DFT results

rhombohedral N$_{12}$Pa$_{6}$U [R-3] was studied in r2SCAN shifted to the HSE06 gap, where its index of refraction at 589 nm for light polarized perpendicular to the c-axis equals 3.19 and its index of refraction for c-polarized light (589 nm) equals 3.13.
Within r2SCAN+U+rVV10 shifted to the HSE06 gap, Rb4MnBr7 [C2/m] is found to have a principal refractive index at 589 nm (axis inclined 21° to c) of 0.93, a n (E ∥ b, λ = 589 nm) of 1.59 and a 589 nm refractive index along an indicatrix axis inclined at 11° to a of 1.97.
rhombohedral InO$_{8}$RbSe$_{2}$ [R-3] was studied in r2SCAN shifted to the HSE06 gap, where its index of refraction at 589 nm for light polarized perpendicular to the c-axis equals 1.70 and its index of refraction for c-polarized light (589 nm) equals 1.71.
Within r2SCAN+rVV10 shifted to the HSE06 gap, orthorhombic Ba$_{2}$FeS$_{3}$ [Pnma] is found to have an index of refraction for a-polarized light (589 nm) of 2.35, a n (E ∥ b, λ = 589 nm) of 2.40 and an index of refraction for c-polarized light (589 nm) of 2.48.
tetragonal Cs$_{3}$H$_{8}$Tc [I-42m] was studied in r2SCAN shifted to the HSE06 gap, where its index of refraction at 589 nm for light polarized perpendicular to the c-axis equals 1.90 and its index of refraction for c-polarized light (589 nm) equals 1.87.
Within r2SCAN+rVV10 shifted to the HSE06 gap, pentahydrite (MgSO$_{4}$·5H$_{2}$O) is found to have a 589 nm refractive index along an indicatrix axis inclined at 55° to b of 1.50, a principal refractive index at 589 nm (axis inclined 33° to c) of 1.51 and a 589 nm refractive index along an indicatrix axis inclined at 33° to a of 1.53.
Within r2SCAN shifted to the HSE06 gap, trigonal H$_{6}$K$_{2}$LiRh [P-3m1] is found to have an index of refraction at 589 nm for light polarized perpendicular to the c-axis of 1.78 and an index of refraction for c-polarized light (589 nm) of 1.86.
monoclinic AuSbSrTe$_{3}$ [P2$_{1}$/m] was studied in r2SCAN+rVV10 shifted to the HSE06 gap, where its 589 nm refractive index along an indicatrix axis inclined at 42° to a equals 4.69, its n (E ∥ b, λ = 589 nm) equals 4.83 and its principal refractive index at 589 nm (axis inclined 31° to c) equals 5.05.
monoclinic F$_{4}$Np [C2/c] was studied in r2SCAN shifted to the HSE06 gap, where its 589 nm refractive index along an indicatrix axis inclined at 55° to a equals 1.61, its principal refractive index at 589 nm (axis inclined 19° to c) equals 1.65 and its n (E ∥ b, λ = 589 nm) equals 1.66.
RbAuPuS3 [Cmcm] was studied in r2SCAN+rVV10 shifted to the HSE06 gap, where its index of refraction for a-polarized light (589 nm) equals 2.64, its n (E ∥ b, λ = 589 nm) equals 2.49 and its index of refraction for c-polarized light (589 nm) equals 2.72.
RaSrS2 [R-3m] was studied in r2SCAN+rVV10 shifted to the HSE06 gap, where its index of refraction at 589 nm for light polarized perpendicular to the c-axis equals 2.17 and its index of refraction for c-polarized light (589 nm) equals 2.18.
monoclinic Te$_{4}$ThTl$_{4}$ [C2/m] was studied in r2SCAN+rVV10 shifted to the HSE06 gap, where its n (E ∥ b, λ = 589 nm) equals 4.14, its 589 nm refractive index along an indicatrix axis inclined at 6° to a equals 4.21 and its refractive index (589 nm, nearly ⊥ ab plane) equals 4.29.
Within r2SCAN+U shifted to the HSE06 gap, ZrMoO4 [C2/m] is found to have a 589 nm refractive index along an indicatrix axis inclined at 12° to a of 2.29, a 589 nm refractive index along an indicatrix axis inclined at 34° to b of 2.37 and a principal refractive index at 589 nm (axis inclined 32° to c) of 2.60.
Within r2SCAN+U+rVV10 shifted to the HSE06 gap, PbVOBr4 [C2] is found to have an index of refraction for 589 nm light polarized perpendicular to the bc-plane of 2.33, a n (E ∥ b, λ = 589 nm) of 2.42 and an index of refraction for c-polarized light (589 nm) of 2.46.
Within r2SCAN shifted to the HSE06 gap, monoclinic F$_{5}$LiNaTl [C2/c] is found to have a principal refractive index at 589 nm (axis inclined 7° to c) of 1.47, a n (E ∥ b, λ = 589 nm) of 1.48 and a principal refractive index at 589 nm (axis close to the bc-plane normal) of 1.51.
RbK3Au2As2 [Pm] was studied in r2SCAN+rVV10 shifted to the HSE06 gap, where its 589 nm refractive index along an indicatrix axis inclined at 37° to a equals 2.77, its principal refractive index at 589 nm (axis inclined 53° to c) equals 3.52 and its n (E ∥ b, λ = 589 nm) equals 3.73.
Within r2SCAN shifted to the HSE06 gap with spin–orbit coupling, Fr2AgBi [Cmcm] is found to have an index of refraction for a-polarized light (589 nm) of 2.81, a n (E ∥ b, λ = 589 nm) of 4.12 and an index of refraction for c-polarized light (589 nm) of 3.48.
C10H12ClNO [P-1] was studied in r2SCAN+rVV10 shifted to the HSE06 gap, where its 589 nm refractive index along an indicatrix axis inclined at 41° to b equals 1.58, its 589 nm refractive index along an indicatrix axis inclined at 37° to a equals 1.82 and its principal refractive index at 589 nm (axis inclined 53° to c) equals 1.90.
TlHgPS4 [P21/m] was studied in r2SCAN+rVV10 shifted to the HSE06 gap, where its 589 nm refractive index along an indicatrix axis inclined at 47° to a equals 2.66, its n (E ∥ b, λ = 589 nm) equals 2.74 and its principal refractive index at 589 nm (axis inclined 30° to c) equals 2.90.
orthorhombic BBr$_{4}$Cs [Cmcm] was studied in r2SCAN+rVV10 shifted to the HSE06 gap, where its index of refraction for a-polarized light (589 nm) equals 1.66, its n (E ∥ b, λ = 589 nm) equals 1.68 and its index of refraction for c-polarized light (589 nm) equals 1.66.
Within r2SCAN+rVV10 shifted to the HSE06 gap, orthorhombic Br$_{5}$K$_{2}$LiSr [Cmc2$_{1}$] is found to have an index of refraction for a-polarized light (589 nm) of 1.73, a n (E ∥ b, λ = 589 nm) of 1.74 and an index of refraction for c-polarized light (589 nm) of 1.72.
Within r2SCAN shifted to the HSE06 gap with spin–orbit coupling, monoclinic BiGeNaS$_{3}$ [P2$_{1}$/m] is found to have a 589 nm refractive index along an indicatrix axis inclined at 36° to a of 2.96, a principal refractive index at 589 nm (axis inclined 52° to c) of 3.51 and a n (E ∥ b, λ = 589 nm) of 4.09.
Within r2SCAN+rVV10 shifted to the HSE06 gap, tetragonal CdCl$_{6}$In$_{2}$Pb [P4mm] is found to have an index of refraction at 589 nm for light polarized perpendicular to the c-axis of 2.06 and an index of refraction for c-polarized light (589 nm) of 2.08.
tetragonal HgTe$_{2}$Zn [I-42d] was studied in r2SCAN shifted to the HSE06 gap with spin–orbit coupling, where its index of refraction at 589 nm for light polarized perpendicular to the c-axis equals 3.61 and its index of refraction for c-polarized light (589 nm) equals 3.56.
orthorhombic C$_{2}$H$_{14}$N$_{6}$O$_{6}$P$_{2}$Zn [Fdd2] was studied in r2SCAN+rVV10 shifted to the HSE06 gap, where its index of refraction for a-polarized light (589 nm) equals 1.57, its n (E ∥ b, λ = 589 nm) equals 1.57 and its index of refraction for c-polarized light (589 nm) equals 1.58.
rhombohedral B$_{6}$Ba$_{7}$O$_{18}$Rh [R-3] was studied in r2SCAN shifted to the HSE06 gap, where its index of refraction at 589 nm for light polarized perpendicular to the c-axis equals 2.11 and its index of refraction for c-polarized light (589 nm) equals 2.52.
Within r2SCAN+U+rVV10 shifted to the HSE06 gap, triclinic Cl$_{6}$CoK$_{2}$Pb [P-1] is found to have a 589 nm refractive index along an indicatrix axis inclined at 44° to b of 1.86, a principal refractive index at 589 nm (axis inclined 15° to c) of 1.87 and a 589 nm refractive index along an indicatrix axis inclined at 48° to b of 1.89.
triclinic B$_{12}$H$_{12}$Np [P1] was studied in r2SCAN shifted to the HSE06 gap, where its 589 nm refractive index along an indicatrix axis inclined at 45° to a equals 2.04, its principal refractive index at 589 nm (axis inclined 41° to c) equals 2.13 and its 589 nm refractive index along an indicatrix axis inclined at 11° to b equals 2.22.
Within r2SCAN shifted to the HSE06 gap, K2PuW3O12 [R-3m] is found to have an index of refraction at 589 nm for light polarized perpendicular to the c-axis of 2.15 and an index of refraction for c-polarized light (589 nm) of 2.31.
Within r2SCAN+rVV10 shifted to the HSE06 gap, orthorhombic FI$_{2}$Y [Immm] is found to have an index of refraction for a-polarized light (589 nm) of 2.16, a n (E ∥ b, λ = 589 nm) of 1.80 and an index of refraction for c-polarized light (589 nm) of 2.09.
Within r2SCAN+U shifted to the HSE06 gap, orthorhombic AlMn$_{2}$O$_{4}$ [Pnma] is found to have an index of refraction for a-polarized light (589 nm) of 2.46, a n (E ∥ b, λ = 589 nm) of 2.36 and an index of refraction for c-polarized light (589 nm) of 2.70.
monoclinic (NH$_{4}$)$_{2}$Fe$_{3}$(P$_{2}$O$_{7}$)$_{2}$·2H$_{2}$O [P2$_{1}$/c] was studied in r2SCAN+U+rVV10 shifted to the HSE06 gap, where its n (E ∥ b, λ = 589 nm) equals 1.64, its principal refractive index at 589 nm (axis inclined 14° to c) equals 1.65 and its 589 nm refractive index along an indicatrix axis inclined at 24° to a equals 1.65.